Computed values

Formula; System; Method; Remark; Result
cleavage of the Si–N bond of the silicon nitride cluster model Si(OH)3-NHSiH3 by HF in aqueous solution; no additional explicit waters, 1 M etchant, associative pathway; ωB97M-V/SMD//B3LYP-D4; "this method missed its lab check; ωB97M-V's Si-N barriers are far below those from measured etch rates"; "gas-phase electronic component of the free-energy barrier at 25 °C 30.8 kJ/mol; solvation part of ΔG_act (continuum model, T = 25 °C) -27.4 kJ/mol; zero-point correction to the Gibbs free energy barrier at 25 °C 15.3 kJ/mol; thermal enthalpy term in the activation free energy at 25 °C -4.3 kJ/mol; entropic barrier −TΔS‡ at 25 °C 35.8 kJ/mol"
amorphous InGa3Zn2O8 capped with amorphous HfO2; "Hf atom (bonded to 8 O at 1.99 to 2.40 Å; 3.2 Å from the defect's centre; 2.9 Å into the amorphous HfO2 from the interface) at an O vacancy with added N (charge +4; spin moment 1 μB; 0.3 Å into the amorphous HfO2 from the interface) in a stack"; HSE06 ΔSCF; "atoms' shifts narrowly missed their lab check; one small model of the interface; the mean of any spin-split line; includes a wider rearrangement of the stack; atoms move off their sites; the frozen core made Hf's shifts 21% too large in test molecules"; Hf 4f core-level shift with respect to the mean binding energy in the interior of a-HfO2 without the defect 0.49 eV